DFT results

crystal, case, method, remark, result
acid hydrolysis of the Si–C bond in the low-k organosilicate cluster model SiF3-CH3 by aqueous H3O⁺, "1 further explicit water, etchant at 1 mol/L, associative path", PBE0-D3(BJ)/SMD//B3LYP-D4, "this method missed its lab check; the change with temperature is unreliable; with so few waters the separated reactants lie too high, so the etchant seems too reactive", log10 of the pseudo-first-order Eyring rate constant per bond in s⁻¹ at 80 °C and 1 mol/L etchant -18.2; log10 of the pseudo-first-order Eyring rate constant per bond in s⁻¹ at 160 °C and 1 mol/L etchant -13.9
bixbyite In2O3, "Zr-for-In substitution, In(C2) site, q = +1, without phonon-carrier scattering", r2SCAN + T-matrix and Boltzmann transport, this method missed its lab check on dopants that give free carriers; the defect's scattering is probably a little low, defect density required to reduce the lattice thermal conductivity by 10% at room temperature 5.2e+20 cm⁻³